the BaIr(10-10) surface (P63/mmc) was studied in PBE, where its surface energy σ equals 0.6 J/m2. Within r2SCAN+rVV10, the Ti2In2N(0001) surface (P-3m1) is found to have a surface energy σ of 0.7 J/m2. the K2ThC6(100) surface (C2/c) was studied in r2SCAN+rVV10, where its surface energy σ equals 0.3 J/m2. Within r2SCAN, the YNi4In(111) surface (F-43m) (ISPIN = 1) is found to have a surface energy σ of 1.8 J/m2. Within r2SCAN, the Li2WN2(0001) surface (P63/mmc) is found to have a surface energy σ of 0.1 J/m2. the A15 Mo3Sn(211) surface was studied in r2SCAN, where its surface energy σ equals 2.3 J/m2. Within r2SCAN+rVV10, the ThPtSn(100) surface (F-43m) (alt. termination) (remark: may be polar) is found to have a surface energy σ of 1.6 J/m2. the Li2MgPt(111) surface (Fm-3m) (alt. termination) was studied in PBE, where its surface energy σ equals 0.8 J/m2. Within r2SCAN, the orthorhombic SrSnO3(010) surface (Pnma) is found to have a surface energy σ of 1.4 J/m2. the LiPt2Al(210) surface (Fm-3m) was studied in PBE, where its surface energy σ equals 1.6 J/m2. Within r2SCAN+rVV10, the CaSn3(211) surface (Pm-3m) is found to have a surface energy σ of 0.7 J/m2. Within r2SCAN, the (010) surface of Y2AlSi2 (Immm) is found to have a surface energy σ of 1.2 J/m2. Within PBE, the Sr2Pt2Cd(011) surface (Immm) is found to have a surface energy σ of 0.7 J/m2. The (001) surface of Nb3Au2 (I4/mmm) was studied in r2SCAN+rVV10, where its surface energy σ equals 2.0 J/m2. Within r2SCAN+rVV10, the TiAuSn(331) surface (F-43m) is found to have a surface energy σ of 1.1 J/m2. Within r2SCAN+rVV10, the CsPd3Pb2(0001) surface (P-3m1) (alt. termination) is found to have a surface energy σ of 0.6 J/m2.